First-principles data

| compound | case | functional | remark | isotropic ¹⁷O hyperfine constant A_iso [MHz] | anisotropic ¹⁷O hyperfine coupling constant b (A∥ = a + 2b) [MHz] | electric quadrupole interaction constant eQV_zz/h of O-17 [MHz] | quadrupolar asymmetry parameter ηQ | N↑ − N↓ in the atom's Voronoi cell [electrons] | local s-channel spin population (PAW-sphere projection) [electrons] |
|---|---|---|---|---|---|---|---|---|---|
| alpha-quartz silica | carbon–carbon defect pair (C_O–C_O), charge +1, spin 1/2, about C1 symmetry, nucleus: O with 2 Si at 1.57 to 1.64 Å, 2.98 Å from the atom with the most spin | DFT-HSE06 | this charge is never the stable one | -3.85 | -6.15 | -5.19 | 0.47 | 0.032 | 0.001 |